With r²SCAN, we obtain for amorphous indium gallium zinc oxide (In:Ga:Zn = 3:2:1 in atomic ratio) with interstitial oxygen (charge 0, as a peroxide ion, with O bonded to In at 2.10 Å, In at 2.12 Å, and O bonded to Zn at 2.18 Å, In at 2.21 Å) (remark: a learned potential made the glass) a O-O bond length of 1.477 Å, a highest harmonic wavenumber of the defect's atoms, with the host held of 888 cm-1 and a mean Bader charge of that O of -0.70 e.
With r²SCAN, we obtain for an interstitial O2 molecule in a-GaZnO with Ga:Zn = 1:1 (charge -2, as a peroxide ion, with O bonded to Zn at 2.00 Å, Ga at 2.14 Å, Zn at 2.36 Å, and O bonded to Ga at 1.95 Å, Zn at 2.02 Å, Zn at 2.16 Å) (remark: a learned potential made the glass) a O-O bond length of 1.452 Å, a highest harmonic wavenumber of the defect's atoms, with the host held of 923 cm-1 and a mean Bader charge of that O of -0.71 e.
Calculations on (O2)_i in amorphous In–Ga–Zn–O (In:Ga:Zn = 2:1:1) (charge 0, as a triplet O2 molecule, with O bonded to In at 2.61 Å, and O bonded to Zn at 2.30 Å) with r²SCAN (remark: a learned potential made the glass) yield a O-O bond length of 1.218 Å, a highest harmonic wavenumber of the defect's atoms, with the host held of 1467 cm-1 and a mean Bader charge of that O of -0.10 e.
With r²SCAN, we obtain for an interstitial O2 molecule in amorphous In-Ga oxide (In:Ga = 1:5) (charge -1, as a superoxide ion, with O bonded to In at 2.18 Å, and O bonded to In at 2.18 Å) (remark: a learned potential made the glass) a O-O bond length of 1.314 Å, a highest harmonic wavenumber of the defect's atoms, with the host held of 1204 cm-1 and a mean Bader charge of that O of -0.39 e.
Calculations on an interstitial O2 molecule in amorphous In-Ga-Zn oxide (In:Ga:Zn = 2:3:1) (charge -2, as a peroxide ion, with O bonded to Ga at 1.91 Å, and O bonded to Ga at 1.93 Å, In at 2.26 Å) with r²SCAN (remark: a learned potential made the glass) yield a O-O bond length of 1.468 Å, a highest harmonic wavenumber of the defect's atoms, with the host held of 904 cm-1 and a mean Bader charge of that O of -0.71 e.
With r²SCAN, we obtain for (O2)_i in amorphous In–Ga–Zn–O (In:Ga:Zn = 5:1:6) (charge 0, as a triplet O2 molecule, with O bonded to no metal, and O bonded to In at 2.60 Å) (remark: a learned potential made the glass) a O-O bond length of 1.209 Å, a highest harmonic wavenumber of the defect's atoms, with the host held of 1528 cm-1 and a mean Bader charge of that O of -0.08 e.
Calculations on O interstitial in an amorphous Ga-Zn mixed oxide (Ga:Zn = 5:1 by moles of metal) (charge 0, as a peroxide ion, with O bonded to Ga at 1.93 Å, Ga at 1.95 Å, and O bonded to Ga at 2.02 Å, Ga at 2.04 Å) with r²SCAN (remark: a learned potential made the glass) yield a O-O bond length of 1.471 Å, a highest harmonic wavenumber of the defect's atoms, with the host held of 870 cm-1 and a mean Bader charge of that O of -0.73 e.
With r²SCAN, we obtain for an interstitial O2 molecule in amorphous In-Ga-Zn oxide (In:Ga:Zn = 1:3:2) (charge -1, as a superoxide ion, with O bonded to Ga at 2.17 Å, and O bonded to Zn at 2.05 Å, In at 2.51 Å) (remark: a learned potential made the glass) a O-O bond length of 1.326 Å, a highest harmonic wavenumber of the defect's atoms, with the host held of 1168 cm-1 and a mean Bader charge of that O of -0.40 e.
Calculations on self-trapped holes (a peroxide at charge +2) in amorphous InGaZnO4 of low density (5.53 g/cm³) (charge +2, as a peroxide ion, with O bonded to Zn at 1.94 Å, Zn at 2.12 Å, and O bonded to Zn at 2.01 Å, Zn at 2.08 Å, In at 2.42 Å) with r²SCAN (remark: a learned potential made the glass; the holes would rather be in the valence band) yield a O-O bond length of 1.506 Å, a highest harmonic wavenumber of the defect's atoms, with the host held of 809 cm-1 and a mean Bader charge of that O of -0.70 e.
With r²SCAN, we obtain for O2 as a molecular interstitial in an amorphous In2O3 matrix (charge -1, as a superoxide ion, with O bonded to In at 2.30 Å, In at 2.43 Å, and O bonded to In at 2.40 Å) (remark: a learned potential made the glass) a O-O bond length of 1.350 Å, a highest harmonic wavenumber of the defect's atoms, with the host held of 1052 cm-1 and a mean Bader charge of that O of -0.43 e.
Calculations on interstitial O in amorphous In-Ga-Zn oxide (In:Ga:Zn = 2:1:3) (charge 0, as a peroxide ion, with O bonded to Ga at 1.91 Å, In at 2.38 Å, and O bonded to Zn at 2.01 Å, Zn at 2.02 Å, Zn at 2.15 Å) with r²SCAN (remark: a learned potential made the glass) yield a O-O bond length of 1.481 Å, a highest harmonic wavenumber of the defect's atoms, with the host held of 873 cm-1 and a mean Bader charge of that O of -0.69 e.
Calculations on amorphous indium gallium zinc oxide (In:Ga:Zn = 1:3:6 in atomic ratio) with interstitial oxygen (charge 0, as a peroxide ion, with O bonded to Zn at 1.96 Å, Zn at 1.98 Å, and O bonded to Zn at 2.01 Å, Zn at 2.07 Å) with r²SCAN (remark: a learned potential made the glass) yield a O-O bond length of 1.500 Å, a highest harmonic wavenumber of the defect's atoms, with the host held of 848 cm-1 and a mean Bader charge of that O of -0.70 e.
Calculations on (O2)_i in amorphous In–Ga–Zn–O (In:Ga:Zn = 1:1:4) (charge 0, as a triplet O2 molecule, with O bonded to no metal, and O bonded to Zn at 2.38 Å) with r²SCAN (remark: a learned potential made the glass) yield a O-O bond length of 1.230 Å, a highest harmonic wavenumber of the defect's atoms, with the host held of 1380 cm-1 and a mean Bader charge of that O of -0.14 e.
With r²SCAN, we obtain for an interstitial O2 molecule in amorphous In-Ga-Zn oxide (In:Ga:Zn = 3:1:1) (charge -1, as a superoxide ion, with O bonded to In at 2.31 Å, In at 2.60 Å, and O bonded to In at 2.28 Å) (remark: a learned potential made the glass) a O-O bond length of 1.323 Å, a highest harmonic wavenumber of the defect's atoms, with the host held of 1180 cm-1 and a mean Bader charge of that O of -0.40 e.
With r²SCAN, we obtain for (O2)_i in amorphous In–Ga–Zn–O (In:Ga:Zn = 5:1:3) (charge 0, as a triplet O2 molecule, with O bonded to Zn at 2.40 Å, In at 2.62 Å, and O bonded to no metal) (remark: a learned potential made the glass) a O-O bond length of 1.223 Å, a highest harmonic wavenumber of the defect's atoms, with the host held of 1426 cm-1 and a mean Bader charge of that O of -0.12 e.
With r²SCAN, we obtain for an interstitial O2 molecule in a-InGaO with In:Ga = 2:1 (charge -2, as a peroxide ion, with O bonded to Ga at 1.92 Å, Ga at 2.24 Å, In at 2.30 Å, and O bonded to In at 2.20 Å, In at 2.29 Å, In at 2.38 Å) (remark: a learned potential made the glass) a O-O bond length of 1.482 Å, a highest harmonic wavenumber of the defect's atoms, with the host held of 846 cm-1 and a mean Bader charge of that O of -0.72 e.
Calculations on interstitial O in amorphous In-Ga-Zn oxide (In:Ga:Zn = 1:1:2) (charge 0, as a peroxide ion, with O bonded to Ga at 1.97 Å, Ga at 2.05 Å, and O bonded to Ga at 1.92 Å, Zn at 1.95 Å) with r²SCAN (remark: a learned potential made the glass) yield a O-O bond length of 1.469 Å, a highest harmonic wavenumber of the defect's atoms, with the host held of 908 cm-1 and a mean Bader charge of that O of -0.71 e.
With r²SCAN, we obtain for self-trapped holes (a peroxide at charge +2) in amorphous In-Ga-Zn oxide (In:Ga:Zn = 4:1:1) (charge +2, as a peroxide ion, with O bonded to In at 2.17 Å, In at 2.29 Å, In at 2.37 Å, and O bonded to Zn at 1.99 Å, In at 2.18 Å) (remark: a learned potential made the glass) a O-O bond length of 1.519 Å, a highest harmonic wavenumber of the defect's atoms, with the host held of 807 cm-1 and a mean Bader charge of that O of -0.70 e.
Calculations on O2 as a molecular interstitial in an amorphous Ga2O3 matrix (charge -2, as a peroxide ion, with O bonded to Ga at 1.90 Å, Ga at 2.22 Å, and O bonded to Ga at 2.01 Å, Ga at 2.21 Å, Ga at 2.29 Å) with r²SCAN (remark: a learned potential made the glass) yield a O-O bond length of 1.467 Å, a highest harmonic wavenumber of the defect's atoms, with the host held of 894 cm-1 and a mean Bader charge of that O of -0.71 e.
Calculations on (O2)_i in amorphous In–Ga–Zn–O (In:Ga:Zn = 1:4:1) (charge -2, as a peroxide ion, with O bonded to Zn at 2.07 Å, Ga at 2.16 Å, and O bonded to Zn at 2.04 Å, Zn at 2.19 Å, In at 2.35 Å) with r²SCAN (remark: a learned potential made the glass) yield a O-O bond length of 1.492 Å, a highest harmonic wavenumber of the defect's atoms, with the host held of 832 cm-1 and a mean Bader charge of that O of -0.71 e.
Calculations on self-trapped holes (a peroxide at charge +2) in amorphous In-Ga-Zn oxide (In:Ga:Zn = 2:1:2) (charge +2, as a peroxide ion, with O bonded to Zn at 1.98 Å, In at 2.30 Å, and O bonded to Ga at 1.96 Å, In at 2.15 Å) with r²SCAN (remark: a learned potential made the glass) yield a O-O bond length of 1.495 Å, a highest harmonic wavenumber of the defect's atoms, with the host held of 850 cm-1 and a mean Bader charge of that O of -0.70 e.
With r²SCAN, we obtain for an interstitial O2 molecule in amorphous In-Ga-Zn oxide (In:Ga:Zn = 3:1:2) (charge -1, as a superoxide ion, with O bonded to Zn at 2.15 Å, Zn at 2.22 Å, Zn at 2.37 Å, and O bonded to In at 2.26 Å) (remark: a learned potential made the glass) a O-O bond length of 1.339 Å, a highest harmonic wavenumber of the defect's atoms, with the host held of 1094 cm-1 and a mean Bader charge of that O of -0.43 e.
Calculations on STHs (O-O peroxide defect, q = +2) in a-In-Zn-O (In/Zn = 1/3) (charge +2, as a peroxide ion, with O bonded to Zn at 2.01 Å, Zn at 2.11 Å, In at 2.31 Å, and O bonded to Zn at 2.01 Å, In at 2.35 Å) with r²SCAN (remark: a learned potential made the glass) yield a O-O bond length of 1.498 Å, a highest harmonic wavenumber of the defect's atoms, with the host held of 823 cm-1 and a mean Bader charge of that O of -0.72 e.
With r²SCAN, we obtain for O interstitial in an amorphous In-Zn mixed oxide (In:Zn = 1:2 by moles of metal) (charge 0, as a peroxide ion, with O bonded to In at 2.18 Å, In at 2.23 Å, In at 2.32 Å, and O bonded to Zn at 2.02 Å, Zn at 2.05 Å, Zn at 2.27 Å) (remark: a learned potential made the glass) a O-O bond length of 1.477 Å, a highest harmonic wavenumber of the defect's atoms, with the host held of 866 cm-1 and a mean Bader charge of that O of -0.71 e.
With r²SCAN, we obtain for O interstitial in an amorphous In-Ga mixed oxide (In:Ga = 1:2 by moles of metal) (charge 0, as a peroxide ion, with O bonded to Ga at 2.01 Å, Ga at 2.10 Å, In at 2.45 Å, and O bonded to Ga at 1.94 Å, In at 2.33 Å) (remark: a learned potential made the glass) a O-O bond length of 1.467 Å, a highest harmonic wavenumber of the defect's atoms, with the host held of 936 cm-1 and a mean Bader charge of that O of -0.72 e.
With r²SCAN, we obtain for an interstitial O2 molecule in amorphous In-Ga-Zn oxide (In:Ga:Zn = 1:2:1) (charge -1, as a superoxide ion, with O bonded to Ga at 1.97 Å, Ga at 2.21 Å, and O bonded to Zn at 2.31 Å) (remark: a learned potential made the glass) a O-O bond length of 1.334 Å, a highest harmonic wavenumber of the defect's atoms, with the host held of 1124 cm-1 and a mean Bader charge of that O of -0.42 e.
Calculations on an interstitial O2 molecule in amorphous In-Ga-Zn oxide (In:Ga:Zn = 10:1:1) (charge -2, as a peroxide ion, with O bonded to In at 2.18 Å, In at 2.18 Å, Zn at 2.31 Å, and O bonded to Zn at 1.98 Å, In at 2.08 Å) with r²SCAN (remark: a learned potential made the glass; in a larger cell the conduction band may take its electrons) yield a O-O bond length of 1.456 Å, a highest harmonic wavenumber of the defect's atoms, with the host held of 909 cm-1 and a mean Bader charge of that O of -0.69 e.
With r²SCAN, we obtain for an interstitial O2 molecule in a-InZnO with In:Zn = 1:1 (charge -2, as a peroxide ion, with O bonded to Zn at 2.04 Å, Zn at 2.07 Å, In at 2.21 Å, and O bonded to In at 2.31 Å) (remark: a learned potential made the glass) a O-O bond length of 1.497 Å, a highest harmonic wavenumber of the defect's atoms, with the host held of 824 cm-1 and a mean Bader charge of that O of -0.72 e.
Calculations on (O2)_i in amorphous In–Ga–Zn–O (In:Ga:Zn = 4:2:3) (charge -1, as a superoxide ion, with O bonded to Ga at 2.25 Å, In at 2.43 Å, and O bonded to In at 2.22 Å, In at 2.32 Å) with r²SCAN (remark: a learned potential made the glass) yield a O-O bond length of 1.335 Å, a highest harmonic wavenumber of the defect's atoms, with the host held of 1088 cm-1 and a mean Bader charge of that O of -0.43 e.
With r²SCAN, we obtain for an interstitial O2 molecule in a-InGaO with In:Ga = 3:1 (charge 0, as a triplet O2 molecule, with O bonded to In at 2.64 Å, and O bonded to In at 2.51 Å, In at 2.51 Å) (remark: a learned potential made the glass) a O-O bond length of 1.227 Å, a highest harmonic wavenumber of the defect's atoms, with the host held of 1396 cm-1 and a mean Bader charge of that O of -0.14 e.
Calculations on an interstitial O2 molecule in amorphous Ga-Zn oxide (Ga:Zn = 1:2) (charge 0, as a triplet O2 molecule, with O bonded to no metal, and O bonded to Zn at 2.48 Å) with r²SCAN (remark: a learned potential made the glass) yield a O-O bond length of 1.208 Å, a highest harmonic wavenumber of the defect's atoms, with the host held of 1573 cm-1 and a mean Bader charge of that O of -0.04 e.